* TiV₅, thin (110)-oriented layer, t_film ≈ 14 Å, surface ∥ parent {211}_cubic: DFT (LDA) vacuum work function 3.56 eV